## 4H-SiC in P6₃mc, defect pair of a phosphorus substitutional on carbon and the oxygen interstitial, 4H polytype, charge 0, spin 1/2, on the quasi-cubic site of C, about C1 symmetry, nucleus: Si with 1 O at 1.62 Å and 3 C at 1.85 to 1.89 Å, with the most spin
PBEsol on HSE06 geometries results
remark: this charge is never the stable one; probably depends on the cell's size; sensitive to the k-mesh; the isotropic part lacks core polarization
²⁹Si Fermi contact term: -87.8 MHz
silicon-29 dipolar hyperfine coupling constant (A∥ − A_iso)/2: -11.6 MHz

## Si, defect pair of a substitutional sulfur impurity and the nitrogen interstitial, charge 0, spin 1/2, about Cs symmetry, nucleus: Si with 4 Si at 2.35 to 2.36 Å, 3.87 Å from the atom with the most spin
r²SCAN on HSE06 geometries results
remark: the cell is far too small for this state; the isotropic part lacks core polarization
²⁹Si Fermi contact term: -21.3 MHz
silicon-29 dipolar hyperfine coupling constant (A∥ − A_iso)/2: -0.79 MHz